Simulation summary

We ran DFT-r2SCAN on Ga2CoFe (P4/mmm, no. 123) and found that its real permittivity ε′ at 633 nm is 3.3 and its ε2 at 633 nm is 23.
When AgCu2Sc3 (P4/mmm, no. 123) is calculated with DFT-r2SCAN, the real permittivity ε′ at 633 nm is -2.7 and the ε2 at 633 nm is 7.1.
We ran DFT-r2SCAN on RuNb2B2 (P4/mbm, no. 127) and found that its real permittivity ε′ at 633 nm is 2.7 and its ε2 at 633 nm is 24.
When ZrYSi2 (Amm2, no. 38) is calculated with DFT-r2SCAN, the real permittivity ε′ at 633 nm is 6.4 and the ε2 at 633 nm is 16.
We ran DFT-r2SCAN on InAuPdY (F-43m, no. 216) and found that its real permittivity ε′ at 633 nm is -11 and its ε2 at 633 nm is 7.8.
We ran r2SCAN+rVV10 on Ba2Sn4Bi5 (C2/m) and found that its real permittivity ε′ at 633 nm is -9.9 and its ε2 at 633 nm is 22.
We ran DFT-r2SCAN on Mn2VSn (Fm-3m) and found that its real permittivity ε′ at 633 nm is 6.5 and its ε2 at 633 nm is 31.
When Ga2ZnAg (Pmna, no. 53) is calculated with DFT-r2SCAN, the real permittivity ε′ at 633 nm is -33 and the ε2 at 633 nm is 30.
When B2 WMo (Pm-3m) is calculated with DFT-r2SCAN, the real permittivity ε′ at 633 nm is 2.1 and the ε2 at 633 nm is 24.
When AuPd2La3 (R-3c, no. 167) is calculated with DFT-r2SCAN, the real permittivity ε′ at 633 nm is -9.4 and the ε2 at 633 nm is 16.
We ran DFT-r2SCAN on Nb5Si3N (P63/mcm) and found that its real permittivity ε′ at 633 nm is -1.4 and its ε2 at 633 nm is 21.
We ran DFT-r2SCAN on Pd2ZrCa (P4/mmm, no. 123) and found that its real permittivity ε′ at 633 nm is -4.9 and its ε2 at 633 nm is 11.
We ran DFT-r2SCAN on LaMgPt4 (F-43m) and found that its real permittivity ε′ at 633 nm is 0.86 and its ε2 at 633 nm is 20.
When NiCe2B10 (Pbam, no. 55) is calculated with DFT-r2SCAN, the real permittivity ε′ at 633 nm is 2.3 and the ε2 at 633 nm is 14.
We ran r2SCAN+rVV10 on MgSb3 (Cmcm, no. 63) and found that its real permittivity ε′ at 633 nm is -9.6 and its ε2 at 633 nm is 28.
When PaPb2Rb2S6 (C2/m, no. 12) is calculated with r2SCAN+rVV10, the real permittivity ε′ at 633 nm is 5.8 and the ε2 at 633 nm is 0.27.
We ran DFT-r2SCAN on ζ-Sn3Cu10 (P63/m, no. 176) and found that its real permittivity ε′ at 633 nm is -16 and its ε2 at 633 nm is 21.
We ran DFT-r2SCAN on YMgRhCu (F-43m) and found that its real permittivity ε′ at 633 nm is -6.1 and its ε2 at 633 nm is 9.2.
We ran DFT-r2SCAN on Sc8Si3AsTe4 (R-3m, no. 166) and found that its real permittivity ε′ at 633 nm is 4.1 and its ε2 at 633 nm is 14.
We ran DFT-r2SCAN on Mg14ScY (P4/mmm, no. 123) and found that its real permittivity ε′ at 633 nm is -21 and its ε2 at 633 nm is 18.
When GaPd4Ba2As3 (P-4m2, no. 115) is calculated with DFT-r2SCAN, the real permittivity ε′ at 633 nm is -4.8 and the ε2 at 633 nm is 11.
We ran DFT-r2SCAN on AgPtLa2 (P21/m, no. 11) and found that its real permittivity ε′ at 633 nm is -4.6 and its ε2 at 633 nm is 11.
We ran DFT-r2SCAN on Co4Fe (C2/m, no. 12) and found that its real permittivity ε′ at 633 nm is -1.7 and its ε2 at 633 nm is 14.
We ran DFT-r2SCAN on CaPt4In6 (P-6m2) and found that its real permittivity ε′ at 633 nm is -13 and its ε2 at 633 nm is 15.